First-principles data

According to r²SCAN+rVV10, Ba₃MnN₃ (space group P6₃/m, no. 176) has a largest local moment of 0.96 μ_B, a magnetisation μ_0M of 0.00 T, a spin polarization ratio at the Fermi energy (absolute value) of 0.0 % and an energy of the lowest non-ferromagnetic order relative to the ferromagnetic state of -7 meV per magnetic atom.
At the r²SCAN+rVV10 level, Ca₃Sn₄Te₇ (space group R3, no. 146) shows an effective mass of electrons of 0.35 m_e.
At the r²SCAN+rVV10 level, CoSeBr (space group Pmmn, no. 59) (remark: the magnetic order is undecided) shows a net spin moment of 0.0 μB per atom.
At the r²SCAN level, CeNd₂TiO₇ (space group Cmc2₁, no. 36) (remark: 4f levels left out) shows a calculated min. direct gap of 2.10 eV.
At the r²SCAN level, Sr₂PdCuH₆ (space group Fm-3m, no. 225) shows a ρ_calc of 5.39 g/cm3, a ΔE vs. competing phases of 58 meV atom⁻¹, an E_coh of 3.03 eV per atom and a D(E_F) of 0.12 per eV per atom.
At the r²SCAN level, Cu7Sb (space group I4/mmm) shows a formation enthalpy of 0.1 eV per atom.
According to r²SCAN, CaP2O6 (space group C2/c) has a ρ_calc of 2.54 g/cm3 and an E_coh of 5.59 eV per atom. As measured, CaP2O6 (phase not stated) has a density of 2.82 g/cm³ (298 K).
At the phonons alone in PBEsol, at 300 K level, Sc₂NSe (space group P6₃/mmc, no. 194) shows an electron MFP at 300 K of 5.7 nm.
At the phonons alone in r²SCAN, at 300 K level, SrPdPtH₃ (space group I4mm, no. 107) shows a r2SCAN electron mean free path at 300 K of 5.7 nm.
According to r²SCAN+D4, IrTe6I3 (space group R-3c) has an effective mass of electrons of 0.30 m_e.
According to r²SCAN, NaBaNiSn (space group Cmcm, no. 63) has a ρ_calc of 3.94 g/cm3, an E_coh of 3.04 eV per atom and a D(E_F) of 0.494 per eV per atom.
According to HSE, terbium arsenide (space group Fm-3m, no. 225) (remark: 4f levels left out) has a calculated energy band gap of 0.0 eV.
At the r²SCAN level, Mg₂TlAl (space group Fm-3m, no. 225) shows a ρ_calc of 5.35 g/cm3, a ΔE vs. competing phases of 123 meV atom⁻¹, an E_coh of 2.20 eV per atom and a D(E_F) of 0.31 per eV per atom.
According to r²SCAN, for the best-conducting or the mean polarisation, Ti₄CCl₄ (space group P-3m1, no. 164) has a lowest plasmon excitation energy (polarization-averaged or polarized along the best-conducting direction) of 8.28 eV.
At the HSE level, LuMg₂SbO₆ (space group R3, no. 146) shows a mean atomic volume of 11 Å^3/atom.
At the r²SCAN level, thallium indium diselenide (space group R-3m, no. 166) (temperature: 600, carriers: electrons, doping: 19) shows a calculated fundamental gap including spin–orbit effects of 0.17 eV. As measured, TlInSe2 (I4/mcm) has a band gap of 1.2 eV (indirect).
At the r²SCAN+rVV10 level, RaPoO₃ (space group Imma, no. 74) shows a ρ_calc of 9.26 g/cm3, a ΔE vs. competing phases of -51 meV atom⁻¹, an E_coh of 4.52 eV per atom and a D(E_F) of 0.00 per eV per atom.
At the DD-r²SCANH with spin-orbit coupling level, SrBeAsH (space group P3m1, no. 156) shows a bandgap difference (lowest direct − fundamental, DD-r2SCANH) of 0.95 eV.
At the HSE level, Ta₂O₃F₄ (space group P4/m, no. 83) shows a net spin moment of 0.0 μB per atom.
According to optB86b-vdW, NaNbMoO₆ (space group Cm, no. 8) has a net spin moment of 0.0 μB per atom.
At the r²SCAN+rVV10 level, LiAgTe (space group F-43m, no. 216) shows a mean atomic volume of 24 Å^3/atom.
At the phonons alone in PBEsol, at 300 K level, La₂LuSn (space group P4/mmm, no. 123) shows an electron MFP at 300 K of 2.4 nm.
According to r²SCAN+rVV10, D022-TiGa₃ (space group I4/mmm, no. 139) has a net spin moment of 0.0 μB per atom.
According to r²SCAN+rVV10, BeSn₂OF₄ (space group C2/m, no. 12) has a ρ_calc of 5.12 g/cm3 and an E_coh of 4.73 eV per atom.
At the phonons alone in r²SCAN, at 300 K level, titanium diantimonide (space group I4/mcm, no. 140) shows a r2SCAN electron mean free path at 300 K of 16.4 nm.
At the r²SCAN+rVV10 level, GeBrF (space group Pnma, no. 62) shows a mean atomic volume of 22 Å^3/atom.
At the GGA-PBEsol level, TcOsAl₂ (space group P4/nmm, no. 129) shows a ρ(300 K) of 28 μΩ-cm.
At the r²SCAN, of the electrons alone, at long wavelengths level, strontium pyroniobate (space group P2₁, no. 4) shows a refractive index (RI) of 2.092 and a birefringence magnitude of 0.133. Measurements on Sr2Nb2O7 (Cmc21) find a refractive index of 2.17 (at 589 nm, greatest principal value).
According to r²SCAN, from the Fermi surface, CaNi2Si2 (space group I4/mmm) has a ⟨ħω_p⟩ of 5.46 eV.
At the linear response in r²SCAN level, ZrAl₂B₄ (space group Immm, no. 71) shows a r2SCAN electron-phonon coupling strength of 0.61.
At the HSE level, Ca₃YSbTe₃ (space group Pm-3m, no. 221) shows a formation enthalpy of -1.6 eV per atom.
According to GW (G0W0@r²SCAN), LuZnPO (space group R-3m) has a calculated energy band gap of 1.9 eV.